First-principles data

- YAG (Y₃Al₅O₁₂), Mg-on-Al substitution (Mg_Al), Wyckoff 16a site, 6-fold coordinated by O, mean neighbour distance 1.92 Å: HSE06 (remark: not checked against measurements) max. stable charge state q 1 e, lowest stable charge state -1 e
- Si, interstitial vanadium: r²SCAN with HSE06 band edges (remark: a lower state may be missing) max. stable charge state q 2 e
- monoclinic ZrO₂ in P2₁/c, interstitial Ag (Agᵢ): r²SCAN with HSE06 band edges (remark: a further charge may be stable; a lower state may be missing) max. stable charge state q 3 e, lowest stable charge state -1 e
- tetragonal HfO₂, interstitial Fe (Feᵢ): r²SCAN with HSE06 band edges (remark: a lower state may be missing; a further charge may be stable) max. stable charge state q 6 e, lowest stable charge state 0.00 e
- cubic ordered In₀.₇₅Al₀.₂₅As in P4̄3m, Zr-on-In substitution (Zr_In), alloy with an ordered atomic arrangement: HSE06 (remark: this method missed its lab check) max. stable charge state q 1 e, lowest stable charge state 0.00 e
- alpha-Al₂O₃ in R3̄c, Sn-on-Al substitution (Sn_Al): r²SCAN with HSE06 band edges (remark: a further charge may be stable; this method missed its lab check) max. stable charge state q 1 e, lowest stable charge state -1 e
- 3R-MoS2 in R3m, Re on Mo's site: HSE06 max. stable charge state q 1 e, lowest stable charge state 0.00 e
- rhombohedral ZnInGaO₄ in R3m, Na-on-Zn substitution (Na_Zn): DD-RSH-CAM (remark: a lower state may be missing; the carriers may be the host's own; a charge may not be stable; a further charge may be stable; this method missed its lab check) max. stable charge state q 1 e
- InP, interstitial Al (Alᵢ): r²SCAN+rVV10 with HSE06 band edges (remark: a lower state may be missing) max. stable charge state q 3 e, lowest stable charge state 0.00 e
- Ta3N5 in Cmcm, interstitial Cu: HSE06 (remark: a lower state may be missing; a charge may not be stable; a further charge may be stable; this method missed its lab check) max. stable charge state q 3 e
- 3C-SiC in F4̄3m, Zn-on-C substitution (Zn_C): HSE06 (remark: a further charge may be stable) max. stable charge state q 4 e
- ZnO, interstitial Ag (Agᵢ): r²SCAN with HSE06 band edges (remark: a lower state may be missing) max. stable charge state q 1 e, lowest stable charge state 0.00 e